formula, symmetry, case, theory, remark, result
BaMg5Ga2, Immm, "(010) surface, 12.2 Å film", LDA, doubtful, DOS within ~0.2 eV of E_F 0.486 states/eV per atom
PdPb₂, -, "(100)-oriented film, approximately 14 Å thick, with Sn on the outermost Pb sites", LDA, doubtful, DOS within ~0.2 eV of E_F 0.595 states/eV per atom
Fe₂RhAu, I4/mmm, "(100)-oriented surface, 3.8 Å thin film", r²SCAN, doubtful: this method may have relaxed the cell to another structure than the given one, DOS within ~0.2 eV of E_F 0.613 states/eV per atom; spin polarization near E_F -53.29 %; largest local spin magnetic moment μ_spin 3.404 Bohr magnetons
Fe₂Co₃Pt₄, C2/m, "(001)-oriented surface, 22.5 Å thin film", EV93, -, DOS within ~0.2 eV of E_F 0.861 states/eV per atom; spin polarization near E_F -58.56 %; largest local spin magnetic moment μ_spin 2.999 Bohr magnetons
HfTi2O, Cmmm, "(100) surface, 6.9 Å film", HSE06, -, DOS within ~0.2 eV of E_F 0.517 states/eV per atom
La2NBi, P4/nmm, -, r²SCAN, -, DOS within ~0.2 eV of E_F 0.080 states/eV per atom
IrCo₄Al₅, Cmmm, -, r²SCAN+rVV10, -, DOS within ~0.2 eV of E_F 0.394 states/eV per atom
MgIr₂In, Fm3̄m, "(110)-oriented surface, 4.5 Å thin film", PBEsol, doubtful, DOS within ~0.2 eV of E_F 0.991 states/eV per atom
Zr₂TaFe, -, "(110)-oriented film, approximately 9 Å thick, with Co on the outermost Fe sites", HSEsol, -, DOS within ~0.2 eV of E_F 0.547 states/eV per atom
orthorhombic PtSi, -, "(110)-oriented surface, 7.6 Å thin film", r²SCAN, -, DOS within ~0.2 eV of E_F 0.325 states/eV per atom
HfCo2Al5, I4/mmm, -, HSE06, -, DOS within ~0.2 eV of E_F 0.223 states/eV per atom
TiTaNbRh, P4mm, "(110) surface, 9.0 Å film", mBEEF, -, DOS within ~0.2 eV of E_F 1.055 states/eV per atom
Y₃Rh₂In, P4/mmm, -, vdW-DF2, -, DOS within ~0.2 eV of E_F 0.573 states/eV per atom
Y₃Pd₂, P4/mbm, "(100)-oriented surface, 7.7 Å thin film", MS-PBEl, -, DOS within ~0.2 eV of E_F 1.092 states/eV per atom
W₅Mo₄, I4/mmm, "(110)-oriented surface, 13.3 Å thin film", r²SCAN, -, DOS within ~0.2 eV of E_F 0.613 states/eV per atom
CaCu₂As₂, P3̄m1, "(112̄0)-oriented surface, 6.0 Å thin film", LDA, -, DOS within ~0.2 eV of E_F 0.791 states/eV per atom